Simulation summary

compound; space group; system; theory; remark; result
ordered Sn0.5Ge0.5Se1.25S0.75; -; 2D form, ε_biax = +1.2% in plane; HSE06@PBE; -; calculated smallest direct gap 1.099 eV
LiAgSbNi3O8; R3m; -; PET-OMat-S (machine-learned potential); without LO-TO splitting; highest zone-center phonon 624 cm-1